[transition-state theory on rev-vdW-DF2//r²SCAN+rVV10] amorphous Si3N4 with 4.3 NH2 and 4.3 NH per nm², bis(ethylcyclopentadienyl)ruthenium adsorbed on a full inhibitor layer of pinacolborane (bound by HBpin + H* → BC6H12O2* + H2; 1.7 per nm²), less one molecule per cell,, 1.16 nm² cell, gas at 10 Pa (remark: not checked against measurements; one patch of a glass that a learned potential made; the slab has a lower form; with estimated vibrations): lg θeq for molecular adsorption at 250 °C, with no reactions considered = -5.1
[transition-state theory on optB88-vdW//r²SCAN+rVV10] a-HfO₂ slab with 6.7 surface OH per nm², reaction C5H9O2* + H2O → tBuCOOH + OH* at a full inhibitor layer of pivalic acid (bound by tBuCOOH + OH* → C5H9O2* + H2O; 3.3 per nm²), 1.19 nm² supercell, gas pressure 10 Pa (remark: r2SCAN+rVV10 missed its lab check on layers' densities and losses; one patch of a glass that a learned potential made): activation energy from the local Arrhenius slope for gaseous product desorption at 250 °C = 1.00 eV, log10 of the desorption rate constant of the gaseous product in s⁻¹ at 250 °C = 9.2
[ωB97M-V//r²SCAN+rVV10] amorphous SiO₂ with 4.1 OH per nm² after the reaction O-H* + MoCp2H2 → O-MoH(C₅H₅)₂* + H₂, reaction MoH(C5H5)2* + H2 → MoH2(C5H5)2* + H* (with that H on an atom that held the fragment, and then MoC10H12 leaves to the gas), supercell area of 1.45 nm² (remark: not checked against measurements; an approximate top, which may be no true saddle; one patch of a glass that a learned potential made; the precursor's own reaction is doubtful; the slab has a lower form): activation energy from the adsorbed state = 1.26 eV, apparent barrier (transition state vs. separated reactants) = 1.12 eV
[transition-state theory on optB88-vdW//r²SCAN+rVV10] bare TiN(100), Mo(CO)6 adsorbed on a full inhibitor layer of 1,2,4-triazole (bound by triazole → C2H2N3* + ½ H2; 5.6 per nm²), 1.78 nm² cell (remark: not checked against measurements; with estimated vibrations): Arrhenius Ea for molecular desorption at 250 °C = 0.63 eV, 150 °C rate constant for desorption as the intact molecule, as log10(k/s⁻¹) = 8.9, 250 °C rate constant for desorption as the intact molecule, as log10(k/s⁻¹) = 10.4, 350 °C rate constant for desorption as the intact molecule, as log10(k/s⁻¹) = 11.3
[transition-state theory on optB88-vdW//r²SCAN+rVV10] clean tungsten (110) surface, reaction C2F3O* → CF3* + CO* at a full inhibitor layer of CF3COOH (bound by CF3COOH → C2OF3* + O* + ½ H2; 3.4 per nm²), supercell area of 1.48 nm² (remark: r2SCAN+rVV10 missed its lab check on layers' densities and losses; faster ways of decomposing weren't searched; the product can fall back, so it assumes a further step that takes 1 s; the products may lie far above their lowest places; with estimated vibrations): log10(r_net / s⁻¹) per site at 150 °C, competing reactions neglected = -12.5, log10(r_net / s⁻¹) per site at 250 °C, competing reactions neglected = -10.1, log10(r_net / s⁻¹) per site at 350 °C, competing reactions neglected = -8.5
[transition-state theory on HSE06-D3(BJ)//r²SCAN+rVV10] a-Al₂O₃ slab with 7.2 surface OH per nm², reaction O-H* + MoO2Cl2 → O-MoO2Cl* + HCl at a full inhibitor layer of (dimethylamino)dimethyl(3,3,3-trifluoropropyl)silane (bound by SiMe2(C2H4CF3)(NMe2) + H* → SiC5H10F3* + C2H7N; 1.8 per nm²), 1.11 nm² supercell, gas pressure 10 Pa (remark: not checked against measurements; from a constrained structure, not a true saddle; one patch of a glass that a learned potential made; the separated products may be too high; the slab has a lower form; with estimated vibrations): log10(r_net / s⁻¹) per site at 250 °C, competing reactions neglected = -5.4, log10(r_net / s⁻¹) per site at 400 °C, competing reactions neglected = -4.6, log10(r_net / s⁻¹) per site at 550 °C, competing reactions neglected = -4.1
[transition-state theory on rev-vdW-DF2//r²SCAN+rVV10] amorphous Ta2O5 with 4.7 OH per nm², carrying the product of O-H* + Ru(EtCp)(NC4H4) → O-Ru(EtCp)* + pyrrole, reaction Ru(EtCp)* + H2 → RuH(EtCp)* + H* (with that H on an atom that held the fragment), 1.27 nm² cell, gas at 10 Pa (remark: not checked against measurements; one patch of a glass that a learned potential made; the product can fall back, so it assumes a further step that takes 1 s; the slab has a lower form; with estimated vibrations): log10(r_net / s⁻¹) per site at 150 °C, competing reactions neglected = -16.7, log10(r_net / s⁻¹) per site at 250 °C, competing reactions neglected = -15.7, log10(r_net / s⁻¹) per site at 350 °C, competing reactions neglected = -15.1, log10(r_net / s⁻¹) per site at 450 °C, competing reactions neglected = -14.6
[HSE06-D3(BJ)//r²SCAN+rVV10] GaN(0001), with OH on three in four of the top Ga atoms and H2O on the rest, reaction O-H* + MoO2Cl2 → O-MoOCl2(OH)*, 1.05 nm² cell (remark: not checked against measurements; other bonds change too; the polar slab has an unscreened field; the slab has a lower form): final-state energy with products adsorbed, relative to reactants at infinite separation = -1.03 eV